Computed values

Compound, Space group, Method, Undoped Seebeck coefficient with scattering by density of states (900 K) [μV/K]
PbUO4, Pbcm, r2SCAN with spin–orbit coupling, 766